Crystal; Theory; Remark; Excess energy of Au on a substitutional site over the most favorable Au configuration there [eV]; Relative stability of the Au_Rh–V_Rh pair (energy above the most stable Au state there) [eV]
Au diffusion in bulk fcc Rh; r²SCAN; this method missed its lab check; 0.00; 1.56